DFT results

ZnAg7Mg2Sb2 (Cmmm) | DFT-r2SCAN | reflectance dip wavelength 460 nm | reflectance at the dip 51 %
SnCuPtSc (F-43m) | DFT-r2SCAN | elastic constant C11 144 GPa | elastic constant C12 134 GPa | elastic constant C44 67.5 GPa
Cu5Ni2La4 (P2/m) | DFT-r2SCAN | density of states at the Fermi level 0.68 per eV per atom
churchite-(Y) (YPO4·2H2O) | r2SCAN+rVV10 | electron effective mass m* 0.57 mₑ
Cd3LiKO4 (Cm) | DFT-r2SCAN | electron effective mass m* 0.29 mₑ
CsHBr2 (I4/mcm) | r2SCAN+rVV10 | shortest H–Br bond length 1.70 Å | shortest Cs–Br bond length 3.68 Å
LaZrIr2Al (I-4m2) | DFT-r2SCAN | reflectance at 450 nm 48 % | reflectance at 550 nm 49 % | reflectance at 633 nm 45 % | reflectance at 650 nm 45 %
Sn3IrRh2Mg3 (P-62m) | DFT-r2SCAN | worst-axis resistivity scaling figure of merit ρ0 × λ 21.0 ×10⁻¹⁶ Ω m²